First-principles data

Sc$_{17}$CO$_6$N$_{10}$ (#12)
functional: DFT-r2SCAN
volume per atom: 11.3 Å3/atom

Pb$_4$MgSeS$_4$ (#156)
functional: r2SCAN+rVV10
volume per atom: 26.7 Å3/atom

YSb$_3$Se$_6$ (#11)
functional: DFT-r2SCAN
volume per atom: 28.8 Å3/atom

NaGa$_2$(N$_3$)N$_2$ (#36)
functional: DFT-r2SCAN
volume per atom: 12.2 Å3/atom

Ti$_2$WC$_3$ (#164)
functional: DFT-r2SCAN
volume per atom: 10.2 Å3/atom

Y4Zr3O12 (C2/m)
functional: DFT-r2SCAN
volume per atom: 13.4 Å3/atom

Tl$_2$TeS (#69)
functional: DFT-r2SCAN
volume per atom: 31.2 Å3/atom

GeSiB$_{23}$As$_{23}$ (#156)
functional: r2SCAN+rVV10
volume per atom: 13.9 Å3/atom